When the reaction SiH2Br2(g) → SiH2Br* + Br* (dissociative adsorption) at the two atoms of one dimer (bare Si and bare Si) on otherwise H-terminated Si(001)-(2×1) (computational cell spanning 2.36 nm^2) is calculated with rev-vdW-DF2//r²SCAN+rVV10 (remark: r2SCAN+rVV10 missed its lab check on barriers), the reaction barrier with respect to the adsorbed initial state is 0.03 eV, the transition-state energy relative to the separated reactants is -0.51 eV, the reverse barrier height is 1.95 eV and the overall ΔE‡ (greatest rise from any state to any that follows it) is 0.03 eV.